revPBE gives titanium orthosilicate (TiSiO₄) (#65) a hole effective mass m_h* harmonically averaged over directions of 1.847 m_0.
SevenNet-0 (machine-learned potential) predicts that In₂Au₂O₃S₃ (#5) has a Voigt–Reuss–Hill shear modulus of 10.72 GPa and a VRH-averaged elastic modulus E of 28.77 GPa.
DFT-PBEsol gives SnCO₄ (#9) an avg. NN distance at the Sn site (4 neighbors) of 2.001 Å.
TPSS gives Ba₂LaTaO₆ (#12) (remark: doubtful: it includes the strain energy of another functional's geometry) a formation energy per atom of -3.12 eV/atom.
PET-OMAD-S (machine-learned potential) predicts that a freestanding sheet of tin(IV) selenide (SnSe₂) (+6% biaxial strain in its plane) has a frequency of the lowest Γ-point optical mode (negative values denote imaginary frequencies) of 107.7 1/cm.
DFT-PBEsol predicts that CaZnSSe (P3m1) has a m_e* of 0.19 m_0.
DFT-PBE gives HfCr₂N₃ (#139) (on the lattice of HfTi2N3) a net magnetic moment μ of 0.94 μ_B/atom.
PET-OMat-S (machine-learned potential) predicts that Zn₇S₄Se₃ (#160) (-0.75% biaxial strain in the (0001) plane) has an average volume per atom of 21.4 A^3/atom.